First-principles data

Formula	Symmetry	Case	Theory	Remark	Result
VRu4Ge3	I4/mmm	(100) surface, 6.3 Å film	HSE06 hybrid DFT	doubtful	electron spin polarization in an energy window around EF 30.92 %
Cu2Ti3CrS8	R-3m	N_S center (next to 1 Cu and 3 Ti), 1 in 16	r2SCAN+rVV10	not the ground state; doubtful	electron spin polarization in an energy window around EF -22.55 %; total magnetic moment per cell 5.15 μ_B
TlFeS2	C2/m	V_S⁰ center (site 1 of 2), 32-atom cell	r2SCAN meta-GGA	-	electron spin polarization in an energy window around EF 69.60 %; total magnetic moment per cell 26 μ_B; largest local spin magnetic moment μ_spin 3.212 μ_B
Hf2MnO3	P-62c	-	SOGGA11	doubtful	electron spin polarization in an energy window around EF 49.18 %
Y2FeAl5Ga	I4mm	-	DFT (PBEsol)	doubtful	electron spin polarization in an energy window around EF -21.28 %; largest local spin magnetic moment μ_spin 0.727 μ_B; orbital moment of the most magnetic element 0.034 μ_B
GdPt2In	-	(10-10) surface slab, about 8 Å thick, with Y for the outermost Gd	HSE06 hybrid DFT	-	electron spin polarization in an energy window around EF 3.54 %; largest local spin magnetic moment μ_spin 7.029 μ_B
VNbO4	Cm	-	DFT (PBEsol)	-	electron spin polarization in an energy window around EF 58.20 %; largest local spin magnetic moment μ_spin 1.280 μ_B
BaCo2Ge2	I4/mmm	(100) face, 4.0 Å film	r2SCAN meta-GGA	doubtful	electron spin polarization in an energy window around EF -3.17 %
FeCoGa	I4mm	(100) face, 5.7 Å film	HSE06 hybrid DFT	doubtful	electron spin polarization in an energy window around EF 3.82 %
Co3PtNi2	-	(001) surface slab, about 10 Å thick	rev-vdW-DF2	doubtful	electron spin polarization in an energy window around EF -76.46 %
RhCo3	P63/mmc	(0001) surface, 4.1 Å film	DFT (PBEsol)	doubtful	electron spin polarization in an energy window around EF -45.18 %
Co2AlSi	-	(110) surface slab, about 8 Å thick (on the ordered crystal's own axes), with In for the outermost Al	HISS	doubtful	electron spin polarization in an energy window around EF 10.91 %
NaTiS2 (sodium titanium disulfide)	-	(11-20) surface slab, about 10 Å thick, with Li for the outermost Na	r2SCAN meta-GGA	doubtful	electron spin polarization in an energy window around EF 9.71 %
Rh2Ni3	-	(001) film, about 13 Å thick ({110} on the underlying cubic axes), with Pt for the outermost Ni	DFT (PBEsol)	-	electron spin polarization in an energy window around EF -7.08 %
Mg13Mn	C2/m	(100) face, 12.3 Å film	DFT (PBEsol)	not the ground state; doubtful	electron spin polarization in an energy window around EF -13.73 %
Ba3Hf2VO9	P-3m1	Cu_i⁰ center, 30-atom cell	DFT (PBEsol)	-	electron spin polarization in an energy window around EF 97.70 %; total magnetic moment per cell 3 μ_B; largest local spin magnetic moment μ_spin 1.246 μ_B
Fe2CoPt2Ni	P4mm	(110) face, 5.6 Å film	r2SCAN meta-GGA	doubtful	electron spin polarization in an energy window around EF -71.86 %
hexagonal Ni3In	-	-	HSE06 hybrid DFT	doubtful: the average over energy may be far from the value at the Fermi level itself, and can even change the other way	electron spin polarization in an energy window around EF -34.77 %
AuCr4GaS8	F-43m	Zn_Au center, 1 in 4	DFT (PBEsol)	not the ground state; doubtful	electron spin polarization in an energy window around EF -9.32 %
NiAg2Cu5	R3m	Cd_Ag center (next to 6 Ag and 6 Cu), 25% Cd	r2SCAN meta-GGA	doubtful	electron spin polarization in an energy window around EF -26.01 %; total magnetic moment per cell 0.740 μ_B; largest local spin magnetic moment μ_spin 0.437 μ_B
NbCo2Te3	P21/m	two-dimensional structure, 1 layer	HSE06 hybrid DFT	doubtful: differences from other cells or methods may come from unequal k-meshes, smearings or other settings	electron spin polarization in an energy window around EF 12.05 %
MnPt2Zn8	Immm	(010) face, 10.5 Å film	HSE06 hybrid DFT	not the ground state; doubtful	electron spin polarization in an energy window around EF 0.77 %
BiNiF6	R-3	-	DFT (PBEsol)	doubtful	electron spin polarization in an energy window around EF 43.33 %
Hf2Zr2Co2In5	P2/m	Co_In⁰ center (next to 1 Co, 4 Hf, 5 In and 2 Zr), 33-atom cell	HISS	-	electron spin polarization in an energy window around EF 24.41 %; total magnetic moment per cell 7.399 μ_B; largest local spin magnetic moment μ_spin 2.001 μ_B
Mn	I-43m	Ag substituting for Mn (site 4 of 4), 1 in 29	r2SCAN meta-GGA	doubtful	electron spin polarization in an energy window around EF -9.67 %; largest local spin magnetic moment μ_spin 4.012 μ_B
RhNi3	Pm-3m	(111) face, 8.2 Å film	vdW-DF-cx	-	electron spin polarization in an energy window around EF -50.13 %; largest local spin magnetic moment μ_spin 0.720 μ_B
Ti2Co3Ni	R-3m	Ta_Ti center, 1 in 8	HSE06 hybrid DFT	-	electron spin polarization in an energy window around EF -16.42 %; total magnetic moment per cell 10.22 μ_B; largest local spin magnetic moment μ_spin 1.990 μ_B
L12 Fe3Ge	-	(111) face, 4.2 Å film	DFT (PBEsol)	doubtful	electron spin polarization in an energy window around EF -50.79 %
SrAuBi2	-	(100) surface slab, about 7 Å thick (on the ordered crystal's own axes), with Eu for the outermost Sr	BEEF-vdW	-	electron spin polarization in an energy window around EF 7.33 %; largest local spin magnetic moment μ_spin 6.619 μ_B
MnFe2Ni3	Amm2	(010) surface, 5.2 Å film	HISS	doubtful	electron spin polarization in an energy window around EF 7.84 %
Zr2TiVN4	R3m	Fe_V center, 1 in 4	r2SCAN+rVV10	-	electron spin polarization in an energy window around EF 13.54 %; total magnetic moment per cell 8.793 μ_B; largest local spin magnetic moment μ_spin 3.416 μ_B
Ag2MnAlS4	I-4	-	DFT (PBEsol)	-	electron spin polarization in an energy window around EF 98.25 %; largest local spin magnetic moment μ_spin 3.584 μ_B